Computed values

| crystal | space group | system | theory | remark | result |
|---|---|---|---|---|---|
| P21/c monoclinic phase of HfO2 with Gd dopants at 6.25% of cation sites and charge-neutralizing O vacancies at 1.56% of sites | - | epitaxially strained to the (001) plane of the polar phase at -3% biaxial strain, in its own lowest-energy orientation, single Hf30Gd2O63 SQS | r2SCAN+rVV10 | - | density 10.367 g/cc; effective frequency of the polar phonons 363 cm⁻¹ |
| tetragonal (P42/nmc) HfO2 with Y on 6.25% of the cation sites and compensating vacancies on 1.56% of the O sites | - | clamped to the polar phase's (001) plane at +1% biaxial strain, in its own lowest orientation, one quasi-random Hf30Y2O63 cell | r2SCAN+rVV10 | the tetragonal cell is distorted, and is tetragonal only on average | density 9.921 g/cc; effective frequency of the polar phonons 240 cm⁻¹ |
| tetragonal HfO2:Y,Nb (P42/nmc, 6.25% Y and 6.25% Nb relative to all cations) | - | epitaxially strained to the (001) plane of the polar phase at -2% biaxial strain, in its own lowest-energy orientation, single Hf28Y2Nb2O64 SQS | r2SCAN+rVV10 | the tetragonal cell is distorted, and is tetragonal only on average | density 9.979 g/cc; effective frequency of the polar phonons 228 cm⁻¹ |
| NiSi | Pnma, no. 62 | random distribution of interstitial carbon, concentration of 12.0 per 100 lattice sites, starting from the MLIP-selected site | GGA-PBEsol | the interstitials may not be on their most stable site; the lattice partly rebuilt itself on relaxing; a cell changed shape, which a film might not allow | density 5.78 g/cc; volume change relative to the perfect crystal with the same number of lattice sites (uncertainty at least 0.5 percentage points) 8.9 % |
| polar Pca2₁ phase of ZrO2 with 6.25 cat.% Si | - | (001) growth plane, -2% biaxial strain, disorder represented by a single quasi-random Zr30Si2O64 supercell | r2SCAN+rVV10 | - | density 6.008 g/cc; effective frequency of the polar phonons 303 cm⁻¹ |
| TiN | Fm-3m, no. 225 | randomly located titanium vacancy defects (V_Ti), Ti-site fraction 6%, overall site fraction 2.9/100 | GGA-PBEsol | - | density 5.31 g/cc; volume change relative to the perfect crystal with the same number of lattice sites (uncertainty at least 0.5 percentage points) -0.9 % |
| CoSi2 | Fm-3m, no. 225 | randomly distributed substitutional B on Si sites, Si-site fraction 9%, overall site fraction 5.8/100 | GGA-PBEsol | many defects may have changed form on relaxing | density 5.13 g/cc; volume change relative to the perfect crystal with the same number of lattice sites (uncertainty at least 0.5 percentage points) -3.4 % |
| monoclinic Hf0.5Zr0.5O2, space group P21/c, with Al on 9.38% and P on 9.38% of cation sites | - | σ = 0, single SQS configuration, Hf13Zr13Al3P3O64 | r2SCAN+rVV10 | - | density 7.133 g/cc; effective frequency of the polar phonons 335 cm⁻¹ |
| solid Ga(C3H9As)Br3 (C3H9As has SMILES C[As](C)C) | - | crystal of discrete molecules packed in P21/m, 2 f.u. in the primitive cell | rev-vdW-DF2 | - | density 2.747 g/cc; lattice repeat distance along the unique axis 10.666 Å; lowest non-acoustic phonon frequency at the Gamma point 14 cm⁻¹ |
| wurtzite Al0.67Sc0.33N containing 12.5 at.% lutetium relative to total cations | - | σ = 0, single SQS configuration, Al26Sc16Lu6N48 | r2SCAN+rVV10 | - | density 4.485 g/cc; effective polar phonon frequency normal to the c axis 583 cm⁻¹; effective polar-mode frequency along the c-axis 440 cm⁻¹ |
| Al2Sc | Fd-3m, no. 227 | randomly distributed substitutional Sc on Al sites, Al-site fraction 9%, overall site fraction 5.9/100 | GGA-PBEsol | - | density 3.07 g/cc; volume change relative to the perfect crystal with the same number of lattice sites (uncertainty at least 0.5 percentage points) 3.4 % |
| HfN | Fm-3m, no. 225 | randomly distributed substitutional C on N sites, N-site fraction 12%, overall site fraction 5.8/100 | GGA-PBEsol | - | density 14.0 g/cc; volume change relative to the perfect crystal with the same number of lattice sites (uncertainty at least 0.5 percentage points) 1.0 % |
| wurtzite GaN with In on 33.3% of the cation sites | - | (0001) film at +2% biaxial strain, one quasi-random Ga32In16N48 cell | r2SCAN+rVV10 | - | density 6.345 g/cc; effective polar phonon frequency normal to the c axis 491 cm⁻¹; effective polar-mode frequency along the c-axis 476 cm⁻¹ |
| tetragonal ZrO2:Ga,Nb (P42/nmc, 3.12% Ga and 3.12% Nb relative to all cations) | - | σ = 0, single SQS configuration, Zr30GaNbO64 | r2SCAN+rVV10 | - | density 6.078 g/cc; effective frequency of the polar phonons 205 cm⁻¹ |
| amorphous form of In2O3 | - | - | r2SCAN+rVV10 | a learned potential made the glass | density 7.13 g/cc |
| polar orthorhombic Hf0.5Zr0.5O2 (space group Pca2_1) with 6.25% of the cations replaced by Lu and 6.25% by Ta | - | σ = 0, single SQS configuration, Hf14Zr14Lu2Ta2O64 | r2SCAN+rVV10 | - | density 8.533 g/cc; effective frequency of the polar phonons 306 cm⁻¹ |
| charge-compensated Sc-doped tetragonal HfO2 (P42/nmc) with Sc on 12.5% of cation sites and vacancies on 3.12% of O sites | - | epitaxially strained to the (111) plane of the polar phase at 0% biaxial strain, in its own lowest-energy orientation, single Hf28Sc4O62 SQS | r2SCAN+rVV10 | the tetragonal cell is distorted, and is tetragonal only on average | density 9.711 g/cc; effective frequency of the polar phonons 243 cm⁻¹ |
| charge-compensated Mg-doped tetragonal ZrO2 (P42/nmc) with Mg on 6.25% of cation sites and vacancies on 3.12% of O sites | - | epitaxially strained to the (111) plane of the polar phase at +2% biaxial strain, in its own lowest-energy orientation, single Zr30Mg2O62 SQS | r2SCAN+rVV10 | the tetragonal cell is distorted, and is tetragonal only on average | density 5.766 g/cc; effective frequency of the polar phonons 261 cm⁻¹ |
| tetragonal P42/nmc HfO2 with N occupying 3.12% of anion sites and compensating V_O on 1.56% of O sites | - | in-plane lattice fixed to that of the (111)-oriented polar phase under +2% biaxial strain, own lowest-energy orientation, Hf32O61N2 supercell | r2SCAN+rVV10 | the tetragonal cell is distorted, and is tetragonal only on average | density 10.422 g/cc; effective frequency of the polar phonons 267 cm⁻¹ |
| Pd2Si | P-62m, no. 189 | randomly distributed substitutional Pd on Si sites, Si-site fraction 17%, overall site fraction 5.8/100 | GGA-PBEsol | many defects may have changed form on relaxing | density 9.91 g/cc; volume change relative to the perfect crystal with the same number of lattice sites (uncertainty at least 0.5 percentage points) 2.4 % |
| (Be, Si)-codoped w-GaN with Be on 16.7% and Si on 16.7% of cation sites | - | σ = 0, single SQS configuration, Ga32Be8Si8N48 | r2SCAN+rVV10 | - | density 5.362 g/cc; effective polar phonon frequency normal to the c axis 569 cm⁻¹; effective polar-mode frequency along the c-axis 557 cm⁻¹ |
| Sc-doped wurtzite GaN with Sc on 50% of cation sites, confined to alternate (0001) planes | - | no external stress, supercell composition Ga24Sc24N48 | r2SCAN+rVV10 | - | density 4.629 g/cc; effective polar phonon frequency normal to the c axis 529 cm⁻¹; effective polar-mode frequency along the c-axis 466 cm⁻¹ |
| solid Ga2(C7H10NO)2(Me)4 (C7H10NO has SMILES [O-]N=C1CC2CCC1C2) | - | molecular crystal, space group C2/c, 2 formula units per primitive cell | rev-vdW-DF2 | - | density 1.499 g/cc; lattice repeat distance along the unique axis 8.204 Å |
| solid Ti(C7H9N)Br4 (C7H9N has SMILES Cc1cccc(C)n1) | - | molecular lattice, space group C2, primitive-cell Z = 2 | rev-vdW-DF2 | - | density 2.480 g/cc; lattice repeat distance along the unique axis 9.838 Å; lowest non-acoustic phonon frequency at the Gamma point 21 cm⁻¹ |